Computed values

Task: estimate the r²SCAN result for Mg₄Pd₄Pt₅ (I4/m, no. 87).
Answer: ρλ figure of merit along the worst transport axis 15.9 ×10⁻¹⁶ Ω m²

Q: What does r²SCAN+rVV10 give for C₄H₃N₃O₄Zn (Pca2₁, no. 29)?
A: The conduction-band effective mass is 26.00 m0.

Q: What does r²SCAN give for MoPd₆In (P4/mmm, no. 123)?
A: The average QTAIM atomic volume of Mo is 13.6 Å^3, the average QTAIM atomic volume of Pd is 15.8 Å^3 and the average QTAIM atomic volume of In is 14.8 Å^3.

Task: estimate the r²SCAN+rVV10 result for MgBe₂Te₃ (Cc, no. 9).
Answer: electron effective mass at 35° from the normal to the bc plane 0.29 m0, effective electron mass in the b direction 0.33 m0 and electron mass 35° off the c-axis 0.68 m0

Q: What does r²SCAN give for Tl₃MnSb₂S₆ (P1̄, no. 2)?
A: The energy above hull (E_hull) is 46 meV per atom, the crystal binding energy relative to isolated atoms is 3.17 eV atom⁻¹, the mass density is 6.09 g/cm³ and the formation energy E_f calculated with spin–orbit coupling (SOC) is -0.444 eV atom⁻¹.

Task: estimate the r²SCAN+U result for KNiFe(PO₄)₂ (P2₁/c, no. 14).
Answer: mean net atomic charge of K from Bader analysis 0.90 e, mean net atomic charge of Ni from Bader analysis 1.41 e, mean net atomic charge of Fe from Bader analysis 2.00 e, mean net atomic charge of P from Bader analysis 3.88 e and mean net atomic charge of O from Bader analysis -1.51 e

Q: What does r²SCAN give for TaRh5 (Cmmm)?
A: The elastic constant C11 is 420 GPa, the elastic constant C12 is 211 GPa, the elastic constant C13 is 206 GPa, the elastic constant C22 is 423 GPa, the elastic constant C23 is 196 GPa and the elastic constant C33 is 421 GPa.

Q: What does r²SCAN give for CaYPdGa (Amm2)?
A: The atomic volume is 24 Å³/atom.

Task: estimate the r²SCAN+U result for Ba₂ZrMoO₆ (I4/mmm, no. 139).
Answer: pressure derivative of the band gap -12.8 meV/GPa, theoretical band gap volume deformation potential 2.16 eV, theoretical direct band gap deformation potential ∂E_g,dir/∂ln V 1.80 eV, d ln M/d ln V 0.37 and bulk modulus B 169 GPa

Task: estimate the r²SCAN+rVV10 result for InPuSnBr6 (P-31c).
Answer: effective valence band density of states (300 K) 1.2e+19 cm^-3, spacing between the uppermost valence band and the next one of like spin 0.08 eV and absolute energy difference between the majority- and minority-spin VBMs 0.28 eV

Q: What does r²SCAN give for RbLi₃S₂ (C2/m, no. 12)?
A: The energy above hull (E_hull) is 41 meV per atom, the crystal binding energy relative to isolated atoms is 3.31 eV atom⁻¹ and the mass density is 2.28 g/cm³.

Q: What does r²SCAN give for GdEr₄Al₁₅ (R3̄m, no. 166)?
A: The Gd 5d partial density of states at the Fermi level per eV per Gd atom is 0.36, the Gd 4f partial density of states at the Fermi level per eV per Gd atom is 0.038, the Er 5d partial density of states at the Fermi level per eV per Er atom is 0.41 and the Al 3p partial density of states at the Fermi level per eV per Al atom is 0.17.

Task: estimate the r²SCAN+rVV10 result for BaCaHgSb₂ (Cmc2₁, no. 36).
Answer: energy separation between the two highest valence bands 0.02 eV

Task: estimate the r²SCAN result for SrF₃ (Cmcm, no. 63).
Answer: shear modulus μ 22.5 GPa, Young's modulus E 60.4 GPa, Poisson ratio (ν) 0.34, mass density 4.18 g/cm³, bulk modulus B 61.0 GPa and universal elastic anisotropy (A_U) 0.99

Task: estimate the r²SCAN shifted to the HSE06 gap result for KSrNb₂O₆F (Immm, no. 71).
Answer: long-wavelength index of refraction 1.90, ε_inf 3.62, refractive index at 589 nm 1.95, long-wavelength birefringence 0.020, birefringence at 589 nm 0.037 and V_d 28

Q: What does r²SCAN+rVV10 give for HfS3 (P21/m)?
A: The m_h* (∥ b) is 0.41 m0, the hole effective mass along a is 1.2 m0 and the out-of-plane hole effective mass (⊥ ab) is 5.0 m0.